First-principles data

crystal  space group  theory  remark  bulk modulus [GPa]  observed
Al4Ni2PtRu  P4mm  SevenNet-l3i5 (machine-learned potential)  -  173  -
Pt4Ta4Si3Ge  Cm  PBEsol  -  213  -
Al4Fe3Mn2  P-3m1  PET-OMat-S (machine-learned potential)  -  113  -
Nb3TaCu2Sb6  Fmm2  PET-OMAD-S (machine-learned potential)  -  128  -
Sn5Ga2Ti4Ge  Cm  MACE-MPA-0 (machine-learned potential)  -  101  -
Cd2Li2KCsO4  Cm  PBEsol  -  49  -
CoTiGe  Pnma  PBEsol  -  180  -
CoCuLaP2  I-4m2  r2SCAN  doubtful: it relaxed to a cell whose proportions differ from the given one's by over 8%  110  -
ZrTl2Cl4Br2  C2/m  PBEsol  -  11  -
Ta2VMo3  P4/mmm  PBEsol  -  244  -
Zr2Sc2N3  C2/m  PBEsol  -  179  -
InCuSc  P-62m  MACE-MPA-0 (machine-learned potential)  -  87  -
AlSr2GeAs  P21/m  PET-OMAD-S (machine-learned potential)  -  31  -
Mg4Ca3Sr  P4/mmm  PBEsol  -  25  -
chalcopyrite AgGaS2  I-42d  r2SCAN  -  69  bulk modulus 66.8 GPa
TcSrO3  C2/m  MACE-MPA-0 (machine-learned potential)  -  74  -
Al3BAs2P2  Cm  r2SCAN  -  93  -
CaIn2Ge2  P-3m1  PBEsol  -  50  -
Zr3Hf3O2  P1  MACE-MPA-0 (machine-learned potential)  -  154  -
InAl6Sb7  R3m  PBEsol  -  52  -
Zn6Cd4TeS3Se6  Pm  Stillinger-Weber (force field)  -  67  -
InAgMg2S4  Cm  PBEsol  -  55  -
Ni2PdCoFe2  C2/m  MACE-MPA-0 (machine-learned potential)  -  166  -
VNi12Ga3  P4/mmm  r2SCAN  doubtful  213  -
Cu2Ca3O5  Immm  SevenNet-0 (machine-learned potential)  -  108  -
Ga2MgSeSTe2  P1  PBEsol  -  32  -
AgCo4NbTi2  P2/m  PET-OMat-S (machine-learned potential)  -  167  -
HfZr3GaSi  C2  r2SCAN  -  124  -
Co7Fe2Si3  Immm  r2SCAN  -  237  -
Nb3TaB4  Pm-3m  PET-OMat-S (machine-learned potential)  -  228  -
Ru2WV3  Cmmm  PBEsol  -  273  -
AgBa2  P-3m1  PBEsol  -  11  -